Computed values

amorphous InGaZnO4 (cooled at 3 K/ps), Zn atom (bonded to 4 O; 3.40 Å from the defect) at interstitial H (charge -1; as H on metal; nearest metals Zn at 1.6 Å, Zn at 1.9 Å, In at 2.5 Å, Zn at 2.7 Å and In at 2.8 Å) / DFT (r2SCAN) (remark: not checked against measurements; a learned potential made the glass; usually not the lowest form at this charge; includes a lasting rearrangement of the glass; without the cell's charged background, about 0.2 eV higher per unit of positive charge; with the core hole its sign may differ) / initial-state Zn 1s binding-energy shift (relative to its element's mean in the defect-free film) 0.05 eV / initial-state Zn 1s binding-energy shift (relative to the same atom without the defect) -0.13 eV
amorphous 1:1:4 indium-gallium-zinc oxide, Zn atom (bonded to 4 O; 3.86 Å from the defect) at interstitial H (charge -1; as H on metal; nearest metals Zn at 1.7 Å, Zn at 1.7 Å, In at 2.8 Å, Ga at 3.0 Å and Zn at 3.4 Å) / DFT (r2SCAN) (remark: not checked against measurements; a learned potential made the glass; usually not the lowest form at this charge; without the cell's charged background, about 0.2 eV higher per unit of positive charge; with the core hole its sign may differ) / initial-state Zn 1s binding-energy shift (relative to its element's mean in the defect-free film) -0.20 eV / initial-state Zn 1s binding-energy shift (relative to the same atom without the defect) -0.02 eV
amorphous 4:2:3 indium-gallium-zinc oxide, Zn atom (bonded to 4 O; 3.27 Å from the defect) at interstitial H (charge -1; as H on metal; nearest metals Zn at 1.8 Å, In at 1.9 Å, Zn at 3.0 Å, Zn at 3.1 Å and In at 3.2 Å) / DFT (r2SCAN) (remark: not checked against measurements; a learned potential made the glass; usually not the lowest form at this charge; without the cell's charged background, about 0.2 eV higher per unit of positive charge; with the core hole its sign may differ) / initial-state Zn 1s binding-energy shift (relative to its element's mean in the defect-free film) -0.25 eV / initial-state Zn 1s binding-energy shift (relative to the same atom without the defect) -0.07 eV
amorphous In-Zn oxide (In:Zn = 1:3), Zn atom (bonded to 4 O; 3.94 Å from the defect) at an O vacancy holding two H (charge +2; as one H on metal and a hydroxyl; the missing O was bonded to 3 In and 1 Zn; nearest metals Zn at 2.1 Å, In at 2.1 Å, In at 2.2 Å, In at 2.7 Å and Zn at 2.8 Å) / DFT (r2SCAN) (remark: not checked against measurements; a learned potential made the glass; without the cell's charged background, about 0.2 eV higher per unit of positive charge; with the core hole its sign may differ) / initial-state Zn 1s binding-energy shift (relative to its element's mean in the defect-free film) 0.07 eV / initial-state Zn 1s binding-energy shift (relative to the same atom without the defect) 0.00 eV
amorphous In-Ga-Zn oxide (In:Ga:Zn = 1:3:6), Zn atom (bonded to 5 O; 3.62 Å from the defect) at an O vacancy holding one H (charge +1; as H on metal; the missing O was bonded to 1 Ga and 2 Zn; nearest metals Ga at 1.8 Å, Zn at 1.9 Å, Zn at 2.3 Å, Zn at 2.6 Å and Ga at 3.3 Å) / DFT (r2SCAN) (remark: not checked against measurements; a learned potential made the glass; without the cell's charged background, about 0.2 eV higher per unit of positive charge; with the core hole its sign may differ) / initial-state Zn 1s binding-energy shift (relative to its element's mean in the defect-free film) -0.24 eV / initial-state Zn 1s binding-energy shift (relative to the same atom without the defect) 0.05 eV
amorphous 1:3:2 indium-gallium-zinc oxide, Zn atom (bonded to 4 O; 2.97 Å from the defect) at interstitial H (charge -1; as a hydroxyl; nearest metals Ga at 2.4 Å, Zn at 2.6 Å, In at 2.9 Å, Zn at 3.0 Å and Zn at 3.0 Å) / DFT (r2SCAN) (remark: not checked against measurements; a learned potential made the glass; metals trap two of the electrons, and in HSE06 such forms are almost never as stable as charge +1; includes a lasting rearrangement of the glass; without the cell's charged background, about 0.2 eV higher per unit of positive charge; with the core hole its sign may differ) / initial-state Zn 1s binding-energy shift (relative to its element's mean in the defect-free film) 0.32 eV / initial-state Zn 1s binding-energy shift (relative to the same atom without the defect) 0.11 eV
amorphous In-Ga-Zn oxide (In:Ga:Zn = 2:1:2), Zn atom (bonded to 4 O; 3.71 Å from the defect) at interstitial H (charge -1; as a hydroxyl; nearest metals Ga at 2.4 Å, Zn at 2.4 Å, Zn at 2.6 Å, Zn at 2.7 Å and Zn at 2.9 Å) / DFT (r2SCAN) (remark: not checked against measurements; a learned potential made the glass; metals trap two of the electrons, and in HSE06 such forms are almost never as stable as charge +1; includes a lasting rearrangement of the glass; without the cell's charged background, about 0.2 eV higher per unit of positive charge; with the core hole its sign may differ) / initial-state Zn 1s binding-energy shift (relative to its element's mean in the defect-free film) -0.10 eV / initial-state Zn 1s binding-energy shift (relative to the same atom without the defect) -0.02 eV
amorphous In-Zn oxide (In:Zn = 1:5), Zn atom (bonded to 4 O; 2.93 Å from the defect) at an O vacancy (charge +2; the missing O was bonded to 3 In; nearest metals In at 2.1 Å, In at 2.3 Å, In at 2.9 Å, Zn at 2.9 Å and Zn at 3.1 Å) / DFT (r2SCAN) (remark: not checked against measurements; a learned potential made the glass; includes a lasting rearrangement of the glass; without the cell's charged background, about 0.2 eV higher per unit of positive charge; with the core hole its sign may differ) / initial-state Zn 1s binding-energy shift (relative to its element's mean in the defect-free film) -0.04 eV / initial-state Zn 1s binding-energy shift (relative to the same atom without the defect) -0.25 eV
amorphous Ga-Zn oxide (Ga:Zn = 1:5), Zn atom (bonded to 3 O; 3.73 Å from the defect) at an O vacancy (charge 0; the missing O was bonded to 4 Zn; nearest metals Zn at 1.4 Å, Zn at 1.9 Å, Zn at 1.9 Å, Ga at 3.3 Å and Zn at 3.5 Å) / DFT (r2SCAN) (remark: not checked against measurements; a learned potential made the glass; with the core hole its sign may differ) / initial-state Zn 1s binding-energy shift (relative to its element's mean in the defect-free film) 0.88 eV / initial-state Zn 1s binding-energy shift (relative to the same atom without the defect) -0.14 eV
amorphous InZnO_x (In/Zn = 1/1), Zn atom (bonded to 4 O; 3.53 Å from the defect) at an O vacancy (charge +2; the missing O was bonded to 1 In and 3 Zn; nearest metals Zn at 2.0 Å, Zn at 2.2 Å, Zn at 2.5 Å, In at 2.6 Å and Zn at 3.4 Å) / DFT (r2SCAN) (remark: not checked against measurements; a learned potential made the glass; without the cell's charged background, about 0.2 eV higher per unit of positive charge; with the core hole its sign may differ) / initial-state Zn 1s binding-energy shift (relative to its element's mean in the defect-free film) 0.62 eV / initial-state Zn 1s binding-energy shift (relative to the same atom without the defect) 0.49 eV